{"formula": "Mg3Zn2Sn", "sg": "P4/mmm", "case": "(110) surface, 11.7 Å film", "xc": "PBEsol+D3(BJ)", "near-Fermi-level density of states (DOS, window half-width ≈ 0.2 eV) [states/eV per atom]": 0.385}
{"formula": "HfV2Ga4", "sg": "I4/mmm", "case": "(101) surface, 8.0 Å film", "xc": "PBEsol", "near-Fermi-level density of states (DOS, window half-width ≈ 0.2 eV) [states/eV per atom]": 0.841}
{"formula": "SrCa2Te3", "sg": "P-3m1", "case": "(11-20) surface, 13.6 Å film", "xc": "GAM", "remark": "doubtful: it includes the strain energy of another functional's geometry", "specific surface energy [J/m^2]": 0.51}
{"formula": "C1 Ti1 V1 (1 0 0) surface", "sg": "I-4m2", "case": "6.2 Å thick layer", "xc": "HSE06", "remark": "doubtful: it includes the strain energy of another functional's geometry", "specific surface energy [J/m^2]": 2.15}
{"formula": "Heusler TiCo2Ge (1 1 0) surface", "case": "4.1 Å thick layer", "xc": "PBEsol", "near-Fermi-level density of states (DOS, window half-width ≈ 0.2 eV) [states/eV per atom]": 0.856, "largest single-site spin moment (m_max) [μB]": 0.000}
{"formula": "Ba6 Ge3 Si1 Sn2 Zn6", "sg": "P-62m", "xc": "BLYP", "remark": "doubtful: it includes the strain energy of another functional's geometry", "formation energy per atom [eV atom⁻¹]": -0.59}
{"formula": "Cs2SeCl6 (cesium hexachloroselenate)", "sg": "Fm-3m", "case": "neutral Cs interstitial (Cs_i), vs. pure elements, 36 atoms/cell", "xc": "MACE-MPA-0 (machine-learned potential)", "defect formation energy [eV]": -1.39}
{"formula": "C3 Mn1 Sc3 (0 0 1) surface", "sg": "Cmcm", "case": "7.0 Å thick layer", "xc": "r2SCAN", "calculated bandgap energy [eV]": 0.00}